Task: estimate the HSE06 ΔSCF on r2SCAN+rVV10 geometries result for a surface Al atom (bonded to 3 O, and to Cl of the adsorbate; 0.2 Å above the adsorbate-free surface's top heavy atom; one of 3 alike) beside reacted SiHCl3 (split into Cl2HSi (on Al and O) and Cl (on Al)) on clean (0001)-oriented α-Al2O3 surface (coverage 0.73 × 10¹⁴ cm⁻²) (remark: its lab check passed, but had no case like this; its calibration, in a metal, may not carry over; other products may be lower).
Answer: Al 2p3/2 XPS binding energy referred to the vacuum level of the surface before adsorption and calibrated to a single measured peak 78.90 eV